Computed values

Formula  Space group  Case  Theory  Remark  Result  lab value
clean α-Al2O3(0001)  -  Cl atom (bonded to Si; one of 3 alike) of intact adsorbed SiCl4, surface coverage 0.73 nm⁻²  PBEsol ΔSCF on r2SCAN+rVV10 geometries  its lab check passed, but had no case like this; at best metastable, as a reacted form is lower  Cl 2p3/2 BE (vs. E_vac of the adsorbate-free surface, one-point calibration to experiment) 206.24 eV  -
the aqueous cleavage of the Si-N bond of Si(NH2)2F-NHSiH3 (a cluster model of silicon nitride) by HCl  -  3 further explicit waters, etchant at 1 mol/L, its parts already together, associative path  PBE0-D3(BJ)/SMD//B3LYP-D4  this method missed its lab check  ΔG(separated reactants → adduct IM3) at 25 °C -58.8 kJ/mol; G(TS4) − G(separated reactants) for Si–Cl bond formation at 25 °C 14.1 kJ/mol; Gibbs free energy of the fourth intermediate (adduct) relative to the separated reactants at 25 °C -5.6 kJ/mol; G(TS5, Si–N cleavage) − G(separated reactants) at 25 °C 16.5 kJ/mol; Gibbs energy ΔG of the post-reactive complex relative to the reactants at infinite separation (25 °C) -31.9 kJ/mol  -
SiBr(CH3)3(ads) → Si(CH3)3(ads) + Br(ads) on the W(110) surface  -  -  rev-vdW-DF2  -  Si-Br bond length in the transition state (breaking bond) 2.66 Å; TS imaginary mode frequency with a frozen slab (absolute value) 105 cm⁻¹; q_ads(TS), net Bader charge -0.15 e; ΔZPE‡ (forward) -0.02 eV  -
HfO2 (amorphous, 6.7 OH/nm²) with the adsorbate from Ru(dmbd)(CO)3 → Ru(dmbd)(CO)2* + CO  -  reaction Ru(dmbd)(CO)2* + H2 → RuH(CO)2(dmbd·H)* (and then RuC8H12O2 leaves to the gas), supercell area 1.19 nm², p_gas = 10 Pa  transition-state theory on HSE06-D3(BJ)//r2SCAN+rVV10  not checked against measurements; an upper limit; one patch of a glass that a learned potential made; the precursor's own reaction is doubtful; the saddle may be that of another motion  lg(r_net / s⁻¹) per site, competing pathways excluded, T = 150 °C -5.1; lg(r_net / s⁻¹) per site, competing pathways excluded, T = 250 °C -3.0; lg(r_net / s⁻¹) per site, competing pathways excluded, T = 350 °C -1.6; lg(r_net / s⁻¹) per site, competing pathways excluded, T = 450 °C -0.6  -
As on S's site in free-standing monolayer 1T-SnS2  -  -  HSE06  such sites, shapes and spins missed their lab check  μ_spin, net, at charge 0 1 Bohr magnetons; d(As–Sn) to the nearest neighbour at q = 0 2.65 Å; Bader charge on As (q = 0) -0.38 e; μ_spin, net, at charge -1 0.0 Bohr magnetons; d(As–Sn) to the nearest neighbour at q = -1 2.64 Å; Bader charge on As (q = -1) -0.48 e  -
cyclo[C(CH2CH3)(SiH3)CHCHCHCH] adsorbed on Ni/Si-terminated NiSi(010) (axes b < a < c)  -  -  detailed balance with unit sticking on RPBE//rev-vdW-DF2  the same calculation in rev-vdW-DF2 missed its lab check on binding energies  log₁₀ of the desorption rate coefficient in s⁻¹ at 200 °C 10.7; log₁₀ of the desorption rate coefficient in s⁻¹ at 300 °C 12.4; log₁₀ of the desorption rate coefficient in s⁻¹ at 400 °C 13.6  -
AlN(0001) with its top Al layer fully capped by OH and H2O in a 3:1 ratio  -  surface N atom (bonded to 4 Al; 2.4 Å below the surface's top heavy atom; one of 12 alike)  r2SCAN ΔSCF on r2SCAN+rVV10 geometries  its lab check passed, but had no case like this; the slab has an unscreened polarization field; the surface is metastable, as it has a lower form; the slab's own field lowers the top's lines by roughly 0.55 eV against the substrate's  N 1s core-level shift with respect to the substrate line -0.16 eV; initial-state N 1s chemical shift referenced to the substrate signal -0.35 eV  -
the reaction Ta((CH3)3CN)(N(CH3)2)(NH2)* → Ta((CH3)3CN)(NH2)* + N(CH3)2* on N-terminated ε-TaN(10-11)  -  -  harmonic transition-state theory on r2SCAN+rVV10//rev-vdW-DF2  the same calculation in rev-vdW-DF2 missed its lab check on barriers  log₁₀ of the forward rate constant kf (s⁻¹) at 200 °C 2.0; log₁₀ of the forward rate constant kf (s⁻¹) at 300 °C 3.8; log₁₀ of the forward rate constant kf (s⁻¹) at 400 °C 5.1; log10(k_rev/s⁻¹) at 300 °C, per site at unit coverages 3.2  -
the gas-phase dissociation CrO2Me2⁻ → Cr(O)Me2⁻ + O  -  -  ωB97M-V//ωB97X-D3(BJ)  not checked against measurements; unsure, as CCSD(T) disagrees; the double hybrid and the other functionals disagree  energy of dissociation at 0 K 5.70 eV  -
hydroxylated m-ZrO2(-111) with 4.5 bridging OH/nm²  -  reaction C6H11O* + H2 → C6H12O + H* at a full inhibitor layer of 3-hexyne (bound by hexyne + H* → C6H11*; 3.0 per nm²), 1.33 nm² supercell  r2SCAN+rVV10  -  H–O separation at the saddle point for the bond that forms 1.22 Å; H–Zr separation at the saddle point for the bond that forms 2.07 Å; H-H separation in the transition state, bond broken in the reaction 1.01 Å; C–Zr separation at the saddle point for the bond that breaks 4.18 Å; O–Zr separation at the saddle point for the bond that breaks 2.79 Å; lower bound on the saddle-point imaginary frequency 669 cm⁻¹  -
5-layer stack of WSe2 in AbA BaB AcA CaC AcA stacking  -  stacking written from the bottom layer up, anion sites capitalized  rev-vdW-DF2  not checked against measurements  E_VBM − E_vac (top side) -5.104 eV; conduction-band minimum (CBM) measured from the upper-surface vacuum level -4.072 eV  -
gaseous SnCl(NH2)3  -  name: triamidochlorotin  binary-encounter-Bethe (BEB) theory on Hartree-Fock orbitals with an ωB97M-V threshold  not checked against measurements  maximum total ionisation cross section by electron impact 14.1 Å²; electron energy E_max at peak ionization cross section 74 eV  -
Cu substitutional at the Zr site of freestanding single-layer 1T-ZrS2  -  -  dielectric-dependent range-separated hybrid r2SCAN  such values missed their lab check  double donor level (+/2+) above Ev 0.46 eV; double donor level (+/2+) below Ec 2.40 eV; charge-state transition energy E(+2/+1) on the absolute vacuum scale -7.05 eV; donor level (0/+) above Ev 1.25 eV; donor level (0/+) below Ec 1.61 eV; charge-state transition energy E(+1/0) on the absolute vacuum scale -6.26 eV  -
CoSi2  Fm-3m  fluorite-type structure  PBEsol  -  a-axis lattice constant 5.315 Å  a = 5.36 Å (fluorite, 298 K)
(Si, Ce) co-doped monoclinic ZrO2 (P21/c) with 6.25% Si and 6.25% Ce on the cation sites  -  stress-free, Zr28Si2Ce2O64 SQS supercell, one configuration  HSE06  not checked against measurements; the monoclinic phase is strongly distorted  tr(ε∞)/3 4.46  -
β-Si3N4(0001) surface with 6.0 NH2/nm² and 6.0 NH/nm²  -  reaction N-MoCl4* + NH3 → N-MoCl3(NH2)* + HCl (co-reactant's ligand exchange; following N-H* + MoCl5 → N-MoCl4* + HCl; the grafted Mo is bonded to one N of the surface; one surface proton has also moved), 1.50 nm² surface cell  RPBE//r2SCAN+rVV10  r2SCAN+rVV10 missed its lab check on barriers; other bonds change too  reverse barrier height with respect to the products in their adsorbed state 0.30 eV; overall energy barrier including desorption (largest rise from any state to a later one) 1.09 eV  -